Calculated properties

Formula & Symmetry & Case & Functional & Calculated band gap [eV] \\
\hline
rhombohedral Zr4C3 & No. 166 & - & DFT-LDA & 0.0 \\
orthorhombic NbTi3Si8 & No. 25 & - & DFT (PBEsol) & 0.0 \\
B3AlN2P2 & P3m1 & - & DFT (PBE) & 0.7 \\
hexagonal HfMo2N3 & No. 187 & biaxially strained by +2.4% in the (0001) plane & DFT (PBEsol) & 0.0 \\